First-principles data

GGA-PBE gives Mg3ZnO4 (space group P4/mmm) a K$_{0}$ of 156 GPa.
PET-OMat-S (machine-learned potential) gives ZrNb$_{2}$ (space group Fd$\bar{3}$m, #227) a K$_{0}$ of 131 GPa.
PET-OMAD-S (machine-learned potential) gives MoAs (space group I41md) (on the lattice of NbAs) a K$_{0}$ of 131 GPa.
GGA-PBEsol gives Cd$_{2}$C (space group Fm$\bar{3}$m, #225) a K$_{0}$ of 100 GPa.
PET-OMAD-S (machine-learned potential) predicts that PbPt2S2Te (space group P-4m2) has a K$_{0}$ of 52 GPa.
SevenNet-0 (machine-learned potential) predicts that Ru$_{3}$Co$_{6}$Ni$_{5}$ (space group P3m1, #156) has a K$_{0}$ of 220 GPa.
rev-vdW-DF2 predicts that BaSnO2 (space group P4mm) has a K$_{0}$ of 56 GPa.
SevenNet-l3i5 (machine-learned potential) predicts that Sb3AlAs4 (space group Pmm2) has a K$_{0}$ of 34 GPa.